compound	space group	system	functional	result
Sr$_{3}$As$_{2}$O$_{8}$(01$\bar{1}$2) surface	#166	O-terminated, with Sr, O and As beneath	r²SCAN	mean surface energy 0.86 J/m²; filled surface states above valence top 0.74 eV; mean tensile surface stress averaged over directions 1.1 N/m
Pt$_{3}$Ni$_{3}$Sc$_{2}$(001) surface	#47	NiPt-terminated, with ScPt beneath and, on the other side, ScPt-terminated, with 2 Ni beneath	r²SCAN	mean surface energy 2.13 J/m²; mean tensile surface stress averaged over directions 1.6 N/m
L12 Ag$_{3}$Mg(110) surface	-	MgAg-terminated, with 2 Ag beneath and, on the other side, terminated by 2 Ag, with MgAg beneath	r²SCAN	mean surface energy 1.07 J/m²; mean tensile surface stress averaged over directions 0.5 N/m
LaMg4Rh	Pmma	(001) surface, ending in La over La and, on the other side, ending in 2 Mg over Rh	r²SCAN	mean surface energy 1.02 J/m²; mean tensile surface stress averaged over directions 0.8 N/m
Pt$_{5}$Ni(001) surface	#123	Pt-terminated, with Pt, Pt, Pt and Ni beneath and, on the other side, Pt-terminated, with Ni beneath	r²SCAN	mean surface energy 1.93 J/m²; mean tensile surface stress averaged over directions 3.1 N/m
VCu$_{3}$Te$_{3}$S(10$\bar{1}$1) surface	#160	terminated by half a layer of Cu, with Te beneath and, on the other side, terminated by half a layer of Cu, with 2 Te beneath	r²SCAN	mean surface energy 0.45 J/m²; empty surface states below conduction bottom 0.23 eV; mean tensile surface stress averaged over directions 0.2 N/m
PdCuRbF$_{5}$(110) surface	#74	RbF-terminated, with 2 F beneath and, on the other side, terminated by 2 F, with CuPd beneath	r²SCAN	mean surface energy 0.42 J/m²; mean tensile surface stress averaged over directions 0.1 N/m
dhcp La(0001) surface	#194	La-terminated, with La beneath	r²SCAN	mean surface energy 0.74 J/m²; mean tensile surface stress averaged over directions 0.6 N/m